DFT results

mBEEF run on Pt8 Zr1 (I4/mmm) finished: density of states within about 0.4 eV of the Fermi level = 0.822 states/eV per atom
AM05 run on rock-salt TiN (Fm-3m) finished: density of states within about 0.4 eV of the Fermi level = 0.404 states/eV per atom
HISS run on Mg4Pt3AuAlGa (P1) finished: density of states within about 0.4 eV of the Fermi level = 0.251 states/eV per atom, energy of mixing from Mg4Pt3AuGa2 and Mg4Pt3AuAl2 in the C2 structure = -0.822 meV/atom
HSE03 run on ordered Ta₀.₂₅Nb₁.₇₅Mo (I4/mmm) finished: density of states within about 0.4 eV of the Fermi level = 0.842 states/eV per atom, energy of mixing from Ta2Mo and Nb2Mo in the P4/mmm structure = 4.053 meV/atom
DFT-HSE06 run on Ta4Rh3Au (I4/mmm) finished: density of states within about 0.4 eV of the Fermi level = 0.583 states/eV per atom, shear modulus (Hill average) = 94.78 GPa, Young's modulus (Hill average) = 252.6 GPa, highest zone-centre vibration of the computed cell = 227.4 cm⁻¹, energy of mixing from TaRh and TaAu in the P4/mmm structure = 15.62 meV/atom, Poisson's ratio (Hill average) = 0.333
BEEF-vdW run on Ta2TiC3 (P4/nmm) finished: density of states within about 0.4 eV of the Fermi level = 0.300 states/eV per atom
PBEsol+SOC run on Ge2 Ni3 Pt1 (P4mm) finished: density of states within about 0.4 eV of the Fermi level = 0.287 states/eV per atom
DFT-HSE06 run on CuPb2As3 (Cc) finished: density of states within about 0.4 eV of the Fermi level = 0.117 states/eV per atom